DFT results

ordered Rb$_{0.5}$Na$_{0.5}$RuO$_{4}$ (space group No. 13) / DFT-r2SCAN / average Bader volume of Rb: 26.2 Å3 / average Bader volume of Na: 8.9 Å3 / average Bader volume of Ru: 11.7 Å3 / average Bader volume of O: 17.4 Å3
MnFeAl$_{2}$ (space group No. 65) / DFT-r2SCAN / average Bader volume of Mn: 15.2 Å3 / average Bader volume of Fe: 16.2 Å3 / average Bader volume of Al: 11.1 Å3
WMnB (space group No. 51) / DFT-r2SCAN / average Bader volume of W: 13.5 Å3 / average Bader volume of Mn: 9.7 Å3 / average Bader volume of B: 8.7 Å3
Nb$_{14}$WFe (space group No. 65) / DFT-r2SCAN / average Bader volume of Nb: 17.3 Å3 / average Bader volume of W: 20.8 Å3 / average Bader volume of Fe: 15.9 Å3
Li$_{2}$MnZr$_{6}$Cl$_{15}$ (space group No. 139) / DFT-r2SCAN / average Bader volume of Li: 3.8 Å3 / average Bader volume of Mn: 20.3 Å3 / average Bader volume of Zr: 13.9 Å3 / average Bader volume of Cl: 29.9 Å3
MnPd7Au4 (space group P-1) / DFT-r2SCAN / average Bader volume of Mn: 11.0 Å3 / average Bader volume of Pd: 15.6 Å3 / average Bader volume of Au: 17.3 Å3
Ni$_{3}$Co$_{3}$S$_{8}$ (space group No. 166) / DFT-r2SCAN / average Bader volume of Ni: 11.3 Å3 / average Bader volume of Co: 8.9 Å3 / average Bader volume of S: 17.7 Å3
K$_{2}$Tl$_{3}$InI$_{6}$ (space group No. 12) / r2SCAN+rVV10 / average Bader volume of K: 22.6 Å3 / average Bader volume of Tl: 34.1 Å3 / average Bader volume of In: 32.8 Å3 / average Bader volume of I: 54.4 Å3
Tl$_{2}$MnSb$_{2}$S$_{6}$ (space group No. 12) / r2SCAN+rVV10 / average Bader volume of Tl: 29.3 Å3 / average Bader volume of Mn: 10.6 Å3 / average Bader volume of Sb: 18.2 Å3 / average Bader volume of S: 26.8 Å3
C3H7CoNO7 (space group P2_12_12_1, #19) / r2SCAN+U+rVV10 / average Bader volume of N: 12.1 Å3 / average Bader volume of H: 3.9 Å3 / average Bader volume of Co: 9.2 Å3 / average Bader volume of C: 6.3 Å3 / average Bader volume of O: 15.7 Å3
KCuMnTe$_{3}$ (space group No. 11) / r2SCAN+rVV10 / average Bader volume of K: 22.0 Å3 / average Bader volume of Cu: 14.8 Å3 / average Bader volume of Mn: 12.4 Å3 / average Bader volume of Te: 39.6 Å3
Ti$_{8}$C$_{3}$ON$_{4}$ (space group No. 166) / DFT-r2SCAN / average Bader volume of Ti: 7.8 Å3 / average Bader volume of C: 12.3 Å3 / average Bader volume of O: 10.8 Å3 / average Bader volume of N: 11.5 Å3